Compound & Case & Theory & Remark & Result \\
\hline
interstitial O near the interface of amorphous SiO2 on amorphous InGaZnO4 & 4.7 Å into the amorphous InGaZnO4 from interface 1, bonded to 1 Ga + 1 In + 1 O at charge +2, bonded to 2 Ga + 2 In at charge -2 & HISS & one site in one model; a metastable level in HSE06; includes a wider rearrangement of the stack; not converged with the cell's size; the same calculation in HSE06 missed its lab check & (-1/-2) charge transition level above the VBM of amorphous InGaZnO$_{4}$ 1.78 eV \\
Ga-site Mg near the a-HfO$_{2}$/a-InGaZnO$_{4}$ interface & 3.1 Å into the amorphous InGaZnO4 from interface 1 & HSE06 & one site in one model; a metastable level; the glass itself may hold the carrier; involves a charge at which the stack's own anions bond to each other; this method missed its lab check & (+1/0) charge transition level above the VBM of amorphous InGaZnO$_{4}$ 1.81 eV \\
an O vacancy with 2 N in place of 2 O beside it near the interface of amorphous Al2O3 on amorphous InGaZnO4 & 2.4 Å into the amorphous InGaZnO4 from interface 1 & r2SCAN & one site in one model; a metastable level in HSE06; the glass itself may hold the carrier; involves a charge at which two N have bonded as N2 or its anion; a nearby site is lower; a lower state of another sort isn't counted; the defect moves or rebonds away from this site; includes a wider rearrangement of the stack; the same calculation in HSE06 missed its lab check & (+3/+2) charge transition level above the VBM of amorphous InGaZnO$_{4}$ 1.48 eV \\